When a surface C atom (bonded to 3 H, and to B of the adsorbate; 2.0 Å below the adsorbate-free surface's top heavy atom) beside reacted BF3 (split into CH3BF2 (with CH3 from the slab, with no bond to the surface) and F (on Si)) on amorphous SiO$_{2}$ with 4.1 Si-CH$_{3}$ groups/nm² (coverage 0.69 × 10¹⁴ cm⁻²) is calculated with r2SCAN on r2SCAN+rVV10 geometries (remark: one small patch, and a learned potential made the glass; other products may be lower), the C Bader charge (ground state) is -0.74 e and the Bader atomic charge q(C) in the core-hole final state, hole charge counted is -1.45 e.
We ran r2SCAN on r2SCAN+rVV10 geometries on a C atom (in C4F4; bonded to 2 F and C, and to Mo of the surface) of reacted hexafluorobutadiene (split into C4F4 (on Mo) and 2 × F (on Mo)) on bare Mo(110) (coverage 0.89 per nm²) (remark: other products may be lower) and found that its C Bader charge (ground state) is 0.72 e, its Bader atomic charge q(C) in the core-hole final state, hole charge counted is -0.04 e and its adsorbate's uptake of Bader electrons in response to core ionisation (overstates the charge transfer) is 0.89.
We ran r2SCAN on r2SCAN+rVV10 geometries on a C atom (bonded to 3 H and Si; C-Si 1.89 Å) of intact adsorbed SiHMe3 on clean (0001) surface of ruthenium (coverage 0.99 × 10¹⁴ cm⁻²) (remark: at best metastable, as a reacted form is lower) and found that its C Bader charge (ground state) is -0.75 e, its Bader atomic charge q(C) in the core-hole final state, hole charge counted is -1.47 e and its adsorbate's uptake of Bader electrons in response to core ionisation (overstates the charge transfer) is 0.37.
We ran r2SCAN on r2SCAN+rVV10 geometries on a C atom (in C5H9O2; bonded to 2 O and C) of reacted tBuCOOH (split into C5H9O2 (on Hf) and H (on O)) on am-HfO$_{2}$ with a surface OH concentration of 6.7 per nm² (coverage 0.84 × 10¹⁴ cm⁻²) (remark: one small patch, and a learned potential made the glass; other products may be lower; less sure, as electrons probably drifted into a level that the hole pulls down) and found that its Bader atomic charge q(C) in the core-hole final state, hole charge counted is 0.45 e and its adsorbate's uptake of Bader electrons in response to core ionisation (overstates the charge transfer) is 0.20.
We ran r2SCAN on r2SCAN+rVV10 geometries on a C atom (bonded to 3 H and C) of intact adsorbed MeCHO on amorphous Al2O3 with 7.2 OH per nm² (coverage 0.90 per nm²) (remark: one small patch, and a learned potential made the glass; the surface is metastable, as it has a lower form; at best metastable, as a reacted form is lower; less sure, as electrons probably drifted into a level that the hole pulls down) and found that its Bader atomic charge q(C) in the core-hole final state, hole charge counted is -1.18 e and its adsorbate's uptake of Bader electrons in response to core ionisation (overstates the charge transfer) is 0.14.
When a C atom (in C2H5O; bonded to 2 H, O and C) of reacted EtOH (split into C2H5O (on Ga) and H (on N)) on bare GaN(10-10) (coverage 1.01 per nm²) is calculated with r2SCAN on r2SCAN+rVV10 geometries (remark: other products may be lower), the C Bader charge (ground state) is 0.58 e, the Bader atomic charge q(C) in the core-hole final state, hole charge counted is -0.54 e and the adsorbate's uptake of Bader electrons in response to core ionisation (overstates the charge transfer) is 0.18.
We ran r2SCAN on r2SCAN+rVV10 geometries on a C atom (in CH3; bonded to 3 H, and to Si of the surface) of reacted SiMe3(OMe) (split into C3H9OSi (on Si) and CH3 (on Si)) on clean Si(100)-p(2×2) surface with asymmetric dimers (coverage 0.85 × 10¹⁴ cm⁻²) (remark: other products may be lower) and found that its C Bader charge (ground state) is -0.67 e, its Bader atomic charge q(C) in the core-hole final state, hole charge counted is -1.43 e and its adsorbate's uptake of Bader electrons in response to core ionisation (overstates the charge transfer) is 0.27.
We ran r2SCAN on r2SCAN+rVV10 geometries on a C atom (in C4F3; bonded to F and 2 C, and to Ru of the surface) of reacted hexafluorobutadiene (split into 3 × F (on Al and Ru) and C4F3 (on Al and Ru)) on bare, unpassivated (110) RuAl (coverage 1.00 × 10¹⁴ cm⁻²) (remark: other products may be lower) and found that its C Bader charge (ground state) is 0.52 e, its Bader atomic charge q(C) in the core-hole final state, hole charge counted is -0.58 e and its adsorbate's uptake of Bader electrons in response to core ionisation (overstates the charge transfer) is 0.93.
We ran r2SCAN on r2SCAN+rVV10 geometries on a C atom (in a molecule with no bond to the surface; bonded to 3 H and Si; one of 6 alike) of intact adsorbed SiMe3(NHSiMe3) on am-InGaZnO$_{4}$ with a surface OH concentration of 6.9 per nm² (coverage 0.86 × 10¹⁴ cm⁻²) (remark: one small patch, and a learned potential made the glass; the surface is metastable, as it has a lower form) and found that its C Bader charge (ground state) is -0.74 e, its Bader atomic charge q(C) in the core-hole final state, hole charge counted is -1.40 e, its adsorbate's uptake of Bader electrons in response to core ionisation (overstates the charge transfer) is 0.08 and its max–min spread in initial-state C 1s chemical shifts among like atoms is 0.31 eV.
We ran r2SCAN on r2SCAN+rVV10 geometries on a C atom (bonded to 3 H and N; one of 3 alike) of intact adsorbed NMe3 on bare, unpassivated (100) TiN (coverage 0.86 × 10¹⁴ cm⁻²) and found that its C Bader charge (ground state) is 0.27 e.